| Formula | Symmetry | Functional | Volume [Å³/atom] |
|---|---|---|---|
| Ca1 H1 Sb1 Zn1 | R3̄m, no. 166 | GGA-PBEsol | 20 |